| Formula | Symmetry | Case | Functional | Result |
|---|---|---|---|---|
| TiCuAg2 | P4/nmm | (110) surface, slab: large | r²SCAN | O adsorption energy (r2SCAN) -3.26 eV |
| MgIn4As4Te | C2/m | (001) face | r²SCAN+rVV10 | surface energy 0.42 J/m^2 |
| Sr11Pb4Ti10O35 (strontium lead titanium oxide) | P1 | - | HSE06 | calculated bandgap 2.87 eV |
| Ba4CaZnSe2O12 | R-3m | - | r²SCAN | atomic volume 13.2 A^3/atom |
| YBiO4 | P21/c | - | HSE06+D3 | magnetic moment per atom 0.00 μB/atom |
| AcAs (actinium arsenide) | Fm-3m | - | r²SCAN | r2SCAN electronic dielectric constant 13.86 |
| SrPd5Pt3TlSi8 | Pm | - | r²SCAN | magnetic moment per atom 0.00 μB/atom |
| Ba2CuO3 (barium copper oxide) | Immm | - | r²SCAN+rVV10 | bulk modulus K 96 GPa |
| Y2Mn3Te3O18 | R32 | - | r²SCAN+rVV10 | calculated bandgap 2.60 eV |
| YTi7N8 (yttrium titanium nitride) | Fm-3m | - | r²SCAN | formation energy -1.85 eV per atom |
| In3AsSe3 | Cm | (31-1) face | r²SCAN | surface energy 0.46 J/m^2 |
| Na2BaCuGaSi3 | Pmn21 | - | r²SCAN | bulk modulus K 41 GPa |
| LaMg2Ni9 | R-3m | (11-26) surface | r²SCAN | surface energy 1.74 J/m^2 |
| intermetallic Ca4InBi | Pmc21 | - | r²SCAN+rVV10 | atomic volume 32.3 A^3/atom |
| Ca3(PO4)2 (TCP) | P21/c | - | r²SCAN | magnetic moment per atom 0.00 μB/atom |
| Zr3N2Se2 | R-3m | - | r²SCAN | bulk modulus K 57 GPa |